According to r2SCAN+rVV10, Fr2Ag2HfSe4 in C222 has an electrons per atom (filled shells, Ag 4d) of 9.8, a band centre from the valence band top (filled shells, Ag 4d) of -3.41 eV, an electrons per atom (filled shells, Hf 5d) of 2.9, an electrons per atom (filled shells, Se 4p) of 4.8 and a band centre from the valence band top (filled shells, Se 4p) of -2.06 eV. At the r2SCAN+rVV10 level, CsScNpSe5 in Cmcm, #63 shows an effective density of valence states at 300 K of 8.8e+18 per cm³, a distance to the next valence band of its spin of 0.41 eV and a distance to the valence top of the other spin of 0.58 eV. At the r2SCAN meta-GGA level, PtInF6 in P-1 shows an energy of formation of -2.02 eV/atom. According to r2SCAN meta-GGA, Zr6AgZn5 in Immm, #71 has a mean Bader charge (Zr) of 1.12 e, a mean Bader charge (Ag) of -1.26 e and a mean Bader charge (Zn) of -1.10 e. At the r2SCAN meta-GGA level, SrZn2InGe in I4mm, #107 shows a mean interband ε2 from 800 to 2500 nm of 16. At the r2SCAN+rVV10 level, C14H13N3O4S in P-1, #2 shows an energy of formation of -0.10 eV/atom. According to r2SCAN+rVV10, C10H20N4O3 in P-1 has a distance to the next valence band of 0.09 eV. According to r2SCAN meta-GGA, MnNi12Sn3 in P4/mmm, #123 has a states at Fermi level with spin-orbit coupling of 0.64 per eV per atom. According to r2SCAN+rVV10, BaAg2SiTe2S2 in C2, #5 has a nearest neighbours (Si–S) of 2.13 Å, a nearest neighbours (Si–Te) of 2.52 Å, a nearest neighbours (Ag–S) of 2.53 Å and a nearest neighbours (Ba–S) of 3.30 Å. At the r2SCAN meta-GGA level, LiZnRhF6 in P42nm, #102 shows an energy above hull of 0.0 meV/atom, a cohesive energy of 3.93 eV/atom and a density of 4.78 g/cm³. At the r2SCAN+rVV10 level, SbTe2 in P-3m1, #164 shows a field gradient Vzz (Sb) of 4.79 ×10²¹ V/m², a field gradient's asymmetry (Sb) of 0.00, a quadrupole coupling size (Sb) of 62.8 MHz, a highest NQR line (Sb) of 18.9 MHz, a field gradient Vzz (Te) of 9.34 ×10²¹ V/m² and a field gradient's asymmetry (Te) of 0.00. At the r2SCAN meta-GGA level, K3CaPu2O9 in P-3m1, #164 shows a theoretical band gap of 0.58 eV.